crystal  symmetry  case  functional  result
Mo4S3Se5  Pm  -  GLLB-SC  orientationally averaged effective hole mass (harmonic average) 1.030 m_0
WMo3N4  P-3m1  neutral W vacancy, 32-atom cell, from the pure elements  r2SCAN meta-GGA  E_form -0.90 eV